Calculated properties

formula; case; method; result
TiF4 on clean Ru(0001); coverage 0.99 per nm², intact; rev-vdW-DF2; d_min(Ti_ads-Ru_surf) 2.49 angstrom
TiF4 adsorbed on a bare RuAl(110) slab; coverage 1.00 per nm², intact; r2SCAN+rVV10; "d_min(Ti_ads-Ru_surf) 2.36 angstrom; d_min(F_ads-Ru_surf) 2.18 angstrom; d_min(F_ads-Al_surf) 1.85 angstrom; largest change in Ti-F bond length on adsorption 0.270 angstrom"